compound, space group, case, method, remark, electron work function [eV], experiment
CoIn2, Fddd, "(100)-oriented surface, 7.7 Å film", HSE, "doubtful: the cells may differ in a second way, such as a distortion that only some of them made, so their differences needn't come from the stated change", 3.9, -
Bi5Se8, F-43m, "(001)-oriented surface, 11.9 Å film", GGA-PBEsol, -, 5.3, -
CuIn4Pd5, P4/mmm, "(110)-oriented surface, 9.1 Å film", SOGGA, -, 4.5, -
V4NiGa, Cmmm, "(100) surface, 5.9 Å film", DFT-LDA, -, 4.8, -
Co2SnZr2, P4/mbm, "(100)-oriented surface, 10.6 Å film", GGA-PBEsol, -, 3.5, -
CIn2Y6, Fm-3m, "(111)-oriented surface, 11.2 Å film", r²SCAN, -, 3.6, -
Hf2Au3Cu, P4mm, "(110) surface, 7.4 Å film", HISS, -, 4.6, -
Co3PtRh, -, "slab model of the (11-20) surface, about 8 Å thick, with Ir for the outermost Rh", BEEF-vdW, -, 5.0, -
AuCu2Zn, I-4m2, "(100)-oriented surface, 5.6 Å film", r2SCAN+rVV10, -, 4.6, -
AlGaGe, F-43m, "(110)-oriented surface, 6.6 Å film", r²SCAN, -, 4.3, -
columbium, Fd-3m, "(111)-oriented surface, 6.6 Å film", HSE, -, 4.4, "Nb (bcc, Im-3m): work function = 4.36 eV (single crystal, (111) face)"
C2GeNb4Si, P-6m2, "(11-20)-oriented surface, 6.4 Å film", r2SCAN+D3(BJ), -, 4.0, -
CaRh2Ge2, I4/mmm, "(100) surface, 8.2 Å film", DFT-LDA, -, 4.4, -
CaPb, P4/mmm, "(110)-oriented surface, 5.0 Å film", GGA-PBEsol, -, 2.8, -
BCoLaN, P4/nmm, "(100)-oriented surface, 5.5 Å film", GGA-PBEsol, -, 3.2, -
Ga2HfZr, I-4m2, "(100)-oriented surface, 9.6 Å film", optB88-vdW, -, 4.1, -